First-principles data

Al9 Nb1 Ti2 (space group Fmmm, orthorhombic)
functional: PBEsol
remark: without LO-TO splitting
ω<sub>max</sub>(Γ): 378 cm-1

Ag1 Ba1 Sn3 (space group I4mm, tetragonal)
functional: HSE06
remark: without LO-TO splitting
ω<sub>max</sub>(Γ): 165 cm-1